## rhombohedral Na6OCl4 (R-3c, rhombohedral)
r2SCAN shifted to the HSE06 gap results
onset of direct absorption at 1 per μm: 3.68 eV
computed onset above band gap: 0.33 eV
onset of direct absorption at 10 per μm: 6.51 eV
direct absorption at 589 nm: 0.00 per μm
efficiency of an ideal solar cell 0.5 μm thick by direct absorption: 0.9 %

## monoclinic Ca2ZnSnF8 (P2/m, monoclinic)
r2SCAN shifted to the HSE06 gap results
onset of direct absorption at 1 per μm: 5.21 eV
computed onset above band gap: 0.74 eV
onset of direct absorption at 10 per μm: 5.68 eV
direct absorption at 589 nm: 0.00 per μm
efficiency of an ideal solar cell 0.5 μm thick by direct absorption: 0.0 %

## C18H22N2O10 (P-1)
r2SCAN+rVV10 shifted to the HSE06 gap results
onset of direct absorption at 1 per μm: 3.24 eV
computed onset above band gap: 0.05 eV
onset of direct absorption at 10 per μm: 3.45 eV
direct absorption at 589 nm: 0.00 per μm
efficiency of an ideal solar cell 0.5 μm thick by direct absorption: 2.3 %

## monoclinic LiCa3Si2N5 (C2/c, monoclinic)
r2SCAN shifted to the HSE06 gap results
onset of direct absorption at 1 per μm: 3.89 eV
computed onset above band gap: 0.23 eV
onset of direct absorption at 10 per μm: 4.33 eV
direct absorption at 589 nm: 0.00 per μm
efficiency of an ideal solar cell 0.5 μm thick by direct absorption: 0.3 %

## monoclinic Tl2Cd3Cl8 (C2/m, monoclinic)
r2SCAN+rVV10 shifted to the HSE06 gap results
onset of direct absorption at 1 per μm: 4.66 eV
computed onset above band gap: 0.13 eV
onset of direct absorption at 10 per μm: 5.06 eV
direct absorption at 589 nm: 0.00 per μm
efficiency of an ideal solar cell 0.5 μm thick by direct absorption: 0.0 %

## triclinic C16H12N3O4Re (P-1, triclinic)
r2SCAN+rVV10 shifted to the HSE06 gap results
onset of direct absorption at 1 per μm: 3.44 eV
computed onset above band gap: 0.08 eV
onset of direct absorption at 10 per μm: 3.93 eV
direct absorption at 589 nm: 0.00 per μm
efficiency of an ideal solar cell 0.5 μm thick by direct absorption: 1.2 %

## YCrF5 (P21/c)
r2SCAN+U shifted to the HSE06 gap results
onset of direct absorption at 1 per μm: 4.78 eV
computed onset above band gap: 0.41 eV
onset of direct absorption at 10 per μm: 7.34 eV
direct absorption at 589 nm: 0.00 per μm
efficiency of an ideal solar cell 0.5 μm thick by direct absorption: 0.0 %

## C5H8LiNO4 (P212121)
r2SCAN+rVV10 shifted to the HSE06 gap results
onset of direct absorption at 1 per μm: 6.39 eV
computed onset above band gap: 0.07 eV
onset of direct absorption at 10 per μm: 6.49 eV
direct absorption at 589 nm: 0.00 per μm
efficiency of an ideal solar cell 0.5 μm thick by direct absorption: 0.0 %

## monoclinic C4H6ClN3O4 (P21/c, monoclinic)
r2SCAN+rVV10 shifted to the HSE06 gap results
onset of direct absorption at 1 per μm: 4.25 eV
computed onset above band gap: 0.15 eV
onset of direct absorption at 10 per μm: 4.25 eV
direct absorption at 589 nm: 0.00 per μm
efficiency of an ideal solar cell 0.5 μm thick by direct absorption: 0.0 %

## Cd(SH)Cl (Pmn21)
r2SCAN shifted to the HSE06 gap results
onset of direct absorption at 1 per μm: 3.21 eV
computed onset above band gap: 0.30 eV
onset of direct absorption at 10 per μm: 4.65 eV
direct absorption at 589 nm: 0.00 per μm
efficiency of an ideal solar cell 0.5 μm thick by direct absorption: 2.7 %

## orthorhombic Pb2TiO4 (Pnma, orthorhombic)
r2SCAN shifted to the HSE06 gap results
onset of direct absorption at 1 per μm: 3.98 eV
computed onset above band gap: 0.47 eV
onset of direct absorption at 10 per μm: 4.17 eV
direct absorption at 589 nm: 0.00 per μm
efficiency of an ideal solar cell 0.5 μm thick by direct absorption: 0.0 %

## tetragonal Na2CaPaF8 (I-4m2, tetragonal)
r2SCAN shifted to the HSE06 gap results
onset of direct absorption at 1 per μm: 5.39 eV
computed onset above band gap: 2.19 eV
onset of direct absorption at 10 per μm: 8.94 eV
direct absorption at 589 nm: 0.00 per μm
efficiency of an ideal solar cell 0.5 μm thick by direct absorption: 0.1 %

## NH4PO2F2 (Pnma)
r2SCAN+rVV10 shifted to the HSE06 gap results
onset of direct absorption at 1 per μm: 7.82 eV
computed onset above band gap: 0.41 eV
onset of direct absorption at 10 per μm: 9.29 eV
direct absorption at 589 nm: 0.00 per μm
efficiency of an ideal solar cell 0.5 μm thick by direct absorption: 0.0 %

## monoclinic Rb2BaMgCl6 (P21/c, monoclinic)
r2SCAN+rVV10 shifted to the HSE06 gap results
onset of direct absorption at 1 per μm: 6.78 eV
computed onset above band gap: 0.15 eV
onset of direct absorption at 10 per μm: 7.31 eV
direct absorption at 589 nm: 0.00 per μm
efficiency of an ideal solar cell 0.5 μm thick by direct absorption: 0.0 %

## orthorhombic LiU2O6 (Pnn2, orthorhombic)
r2SCAN+U shifted to the HSE06 gap results
onset of direct absorption at 1 per μm: 2.98 eV
computed onset above band gap: 0.03 eV
onset of direct absorption at 10 per μm: 4.37 eV
direct absorption at 589 nm: 0.00 per μm
efficiency of an ideal solar cell 0.5 μm thick by direct absorption: 1.7 %

## RbCaBrCl2 (P4/mmm)
r2SCAN+rVV10 shifted to the HSE06 gap results
onset of direct absorption at 1 per μm: 6.24 eV
computed onset above band gap: 0.31 eV
onset of direct absorption at 10 per μm: 6.78 eV
direct absorption at 589 nm: 0.00 per μm
efficiency of an ideal solar cell 0.5 μm thick by direct absorption: 0.0 %